Simulation summary

SCAN+rVV10 predicts that tetragonal PdIn2 in No. 140 has a DOS near EF (about ±0.4 eV) of 0.382 states/eV per atom.

DFT-PBEsol predicts that SnPb3Se2Te2 in Cmmm has a formation energy of -0.40 eV atom⁻¹.

DFT-PBEsol gives CaAl2S4 in I422 an electron effective mass of 0.48 m_0.

PET-OMat-S (machine-learned potential) predicts that cubic Ca6Bi2O in No. 225 has a cell volume per atom of 28.0 Å³/atom.